When BaLaThCu3Bi4 [Cc] (temperature: 300, bands: hse06, carriers: holes, doping: 19) is calculated with AMSET without the carriers' screening of phonons (r²SCAN's bands fitted to HSE06's, with spin-orbit coupling), the p-type carrier mobility at 300 K computed with AMSET is 176 cm2/V·s, the AMSET-calculated p-type mobility at 300 K along the axis with the second-highest mobility is 165 cm2/V·s, the Fröhlich scattering fraction for holes in the impurity-free crystal at 300 K is 97 %, the polar optical phonon scattering rate of holes in the pure crystal at 300 K is 15.3 per ps, the hole drift mobility μ computed using AMSET at a carrier density of 10¹⁹ cm⁻³ and 300 K is 127 cm2/V·s and the p-type conductivity at p = 10¹⁹ cm⁻³ and 300 K (AMSET) is 203 S/cm.
When NiScAs [F-43m, #216] (temperature: 300, bands: hse06, carriers: holes, doping: 19) is calculated with AMSET without the carriers' screening of phonons (r²SCAN's bands fitted to HSE06's, with spin-orbit coupling), the p-type carrier mobility at 300 K computed with AMSET is 545 cm2/V·s, the AMSET-calculated p-type mobility at 300 K along the axis with the second-highest mobility is 545 cm2/V·s, the Fröhlich scattering fraction for holes in the impurity-free crystal at 300 K is 90 %, the polar optical phonon scattering rate of holes in the pure crystal at 300 K is 8.7 per ps, the hole drift mobility μ computed using AMSET at a carrier density of 10¹⁹ cm⁻³ and 300 K is 247 cm2/V·s and the p-type conductivity at p = 10¹⁹ cm⁻³ and 300 K (AMSET) is 395 S/cm.
When SnCdAg2Se4 [Pc, #7] is calculated with AMSET without the carriers' screening of phonons (r²SCAN's bands fitted to HSE06's, with spin-orbit coupling), the p-type carrier mobility at 300 K computed with AMSET is 28 cm2/V·s, the AMSET power factor S²σ at optimal hole doping at 300 K is 6.2 μW/(cm K²), the Seebeck coefficient calculated with AMSET at 300 K and a hole concentration of 10¹⁹ cm⁻³ is 308 μV/K, the ZT_max (p-type, T = 300 K, κph assumed) is 0.16, the AMSET-calculated p-type mobility at 300 K along the axis with the second-highest mobility is 26 cm2/V·s and the polar optical phonon scattering rate of holes in the pure crystal at 300 K is 64.2 per ps.
When AlBeMgAgTe4 [I-4, #82] (temperature: 300, carriers: holes, doping: 19) is calculated with AMSET in r²SCAN with spin-orbit coupling, the p-type carrier mobility at 300 K computed with AMSET is 73 cm2/V·s, the Seebeck coefficient calculated with AMSET at 300 K and a hole concentration of 10¹⁹ cm⁻³ is 308 μV/K and the AMSET power factor S²σ at optimal hole doping at 300 K is 18.6 μW/(cm K²).
We ran AMSET without the carriers' screening of phonons (r²SCAN's bands fitted to HSE06's, with spin-orbit coupling) on AlCoFeTi [F-43m, #216] (temperature: 300, bands: hse06, carriers: holes, doping: 19) and found that its p-type carrier mobility at 300 K computed with AMSET is 281 cm2/V·s, its AMSET-calculated p-type mobility at 300 K along the axis with the second-highest mobility is 281 cm2/V·s, its Fröhlich scattering fraction for holes in the impurity-free crystal at 300 K is 89 %, its polar optical phonon scattering rate of holes in the pure crystal at 300 K is 6.9 per ps, its hole drift mobility μ computed using AMSET at a carrier density of 10¹⁹ cm⁻³ and 300 K is 177 cm2/V·s and its p-type conductivity at p = 10¹⁹ cm⁻³ and 300 K (AMSET) is 284 S/cm.